orthorhombic Ca₂MgO₃ (Immm) | r2SCANh | calculated energy band gap 5.68 eV